Computed values

HSE06 on r2SCAN geometries gives an In atom (neighbours O at 2.06, 2.16, 2.16, 2.18 and 2.28 Å; nearest metal Ga at 3.16 Å; 2.3 Å from the defect) at an O vacancy (charge +2; the missing O was bonded to 2 In, 1 Ga and 1 Zn; nearest metals In at 2.1 Å, In at 2.3 Å, Ga at 2.4 Å, Zn at 2.9 Å and Ga at 3.3 Å) in amorphous In-Ga-Zn-O (In:Ga:Zn = 3:1:2) (remark: such values missed their lab check, which had only other elements; a learned potential made the glass; includes a lasting rearrangement of the glass) a ¹¹⁵In quadrupolar coupling constant C_Q of 432 MHz and an EFG tensor asymmetry of 0.33.
rev-vdW-DF2//r2SCAN+rVV10 predicts that the reaction Ni* + NH3(g) → Ni(NH3)* at a top Ni atom (originally bonded to 5 Cl) on NiCl2 (10-14) (1.44 nm² cell) (remark: not checked against measurements) has a reaction energy ΔE for taking up the ligand of -1.14 eV.
LC-ωPBE-D3(BJ)/SMD//B3LYP-D4 gives the aqueous-phase reaction of H3PO4 with Si(OH)3(OSiH3) to form Si(OH)3(OP(O)(OH)2) and SiH3(OH) (undissociated molecules at 1 mol/L in pure water, no explicit solvent) (remark: checked against only a few measurements) a reaction Gibbs energy Δ_rG at 25 °C of 12.2 kJ mol⁻¹.
GGA-PBEsol gives wurtzite GaN with Lu on 16.7% of the cation sites ((0001) film at 0% biaxial strain, one quasi-random Ga40Lu8N48 cell) (remark: not checked against measurements) a v_L along c at constant D of 6.50 km s⁻¹.
LAK gives pyrite-type CuSe2 (r2SCAN structure) a v_F (Fermi-surface average) of 4.36 ×10⁵ m/s.
B3LYP-D4/C-PCM with 12 explicit outer waters gives aqueous [La(OH)2(H2O)6]⁺ (square antiprismatic, singlet) a d_avg(La–OH) of 2.486 angstrom, a mean La–O(aqua) distance of 2.698 angstrom, a mean number of solute–H···OH₂ hydrogen bonds to the outer waters of 11.5 and a ⟨n_HB⟩ accepted from outer-shell waters of 8.
LAK + Landauer transport predicts that the L12 Al3Sc(111) / 11 atomic planes of N-terminated rock-salt TiN(111) / L12 Al3Sc(111) junction (listed from the bottom up, matched at 1:4:1 surface cells, strained by up to 2.3%, close-packed rows parallel, the two leads aligned) (remark: the same calculation in r2SCAN missed its lab check on sharp joins of pure metals; an idealized interface) has a specific resistance of 5.01 fΩ m², a R̄ of 73.0 % and a specific Landauer conductance (per unit area) of 0.1457 ×10¹⁵ S/m².
r2SCAN+rVV10 predicts that the reaction MoF6 → MoF5* + F* at a full inhibitor layer of 3-hexyne (bound by hexyne → C6H9* + ½ H2; 2.8 per nm²), less one molecule per cell, on clean (100) surface of TiN (1.78 nm² cell) (remark: not checked against measurements; its electronic state is in doubt) has a ΔE_rxn (separated reactants → adsorbed products) of -6.81 eV.
BEEF-vdW on rev-vdW-DF2 geometries predicts that an ordered monolayer of the thiol C2H6S (R-SH → RS* + ½ H2, R = ethyl) on clean Cu(111) (5.21 molecules per nm², 2 per cell) (remark: not checked against measurements) has a work function of the unfunctionalized surface of 4.99 eV.
GGA-PBEsol gives a single Co adatom on one layer of pseudomorphic W on Mo(110) (remark: not checked against measurements; functionals disagree on its spin; the added element's arrangement is assumed) an E_d (hopping, easiest direction) of 0.643 eV.
LAK on r2SCAN geometries predicts that an O atom (bonded to 3 In and 1 Zn; 3.94 Å from the defect) at an O vacancy (charge 0; the missing O was bonded to 2 In, 1 Ga and 1 Zn; nearest metals Ga at 1.7 Å, In at 2.0 Å, In at 2.2 Å, Zn at 2.2 Å and Zn at 3.1 Å) in amorphous In-Ga-Zn-O (In:Ga:Zn = 2:1:1) (remark: such values missed their lab check; a learned potential made the glass; it may ionize in a larger cell) has an oxygen-17 quadrupolar coupling C_Q of -1.43 MHz.
HSE predicts that tetragonal Hf0.5Zr0.5O2:Y,P (P42/nmc, 9.38% Y and 9.38% P relative to all cations) (stress-free, one quasi-random Hf13Zr13Y3P3O64 cell) (remark: the same calculation in r2SCAN+rVV10 missed its lab check; the tetragonal cell is distorted, and is tetragonal only on average) has an ε_r^S (static, mean) of 36.1, a lowest principal clamped static permittivity ε^S of 25.4, an ε_2^S (static, ε_1^S ≤ ε_2^S ≤ ε_3^S, principal values) of 30.0 and a largest principal static relative permittivity ε^S of 52.9.